DFT results

[PBE] aluminum antimonide (space group F-43m), phosphorus at the antimony position, 1 in 16: energy of substitution = -0.57 eV
[PW91] MnO (space group R-3m), Cl substituting for O, 1 in 14 (remark: doubtful: it includes the strain energy of another functional's geometry): energy of substitution = 3.41 eV
[PBEsol] AgAu (space group R-3m), Cu substituting for Ag, 1 in 16: energy of substitution = 0.26 eV
[PET-OMAD-S (machine-learned potential)] TaSnSe4 (space group P-3m1), arsenic at the selenium position (next to 3 Sn), 1 in 16 (remark: doubtful: it includes the strain energy of another functional's geometry): energy of substitution = 1.26 eV
[LDA] Ge7Si5 (space group P3m1), gallium at the silicon position (site 4 of 5), 1 in 15 (remark: doubtful: it includes the strain energy of another functional's geometry): energy of substitution = 0.17 eV
[PBE] gallium antimonide (space group P3m1), zinc at the gallium position, 1 in 18: energy of substitution = 0.28 eV
[TPSS] GeSi3 (space group Pmma), phosphorus at the silicon position (site 3 of 3), 1 in 24 (remark: doubtful: it includes the strain energy of another functional's geometry): energy of substitution = 0.29 eV
[rSCAN] InAl3C3 (space group P-6m2), tin at the indium position, 1 in 4 (remark: doubtful: it includes the strain energy of another functional's geometry): energy of substitution = 0.14 eV
[revPBE] YSc4GaN6 (space group P2/m), O substituting for N (site 2 of 4), 1 in 12 (remark: doubtful: it includes the strain energy of another functional's geometry): energy of substitution = -3.17 eV
[PBE+D3(BJ)] ZrGeTe4 (space group Cmc21), Sb substituting for Te (site 1 of 4), 1 in 24: energy of substitution = 0.68 eV
[PBE] W3GeSi5 (space group Fmm2), Zr substituting for W (next to 1 Ge and 9 Si), 1 in 9 (remark: doubtful: it includes the strain energy of another functional's geometry): energy of substitution = -0.07 eV
[r²SCAN] B2 ScAl (space group Pm-3m), tungsten at the scandium position, 1 in 16: energy of substitution = 2.09 eV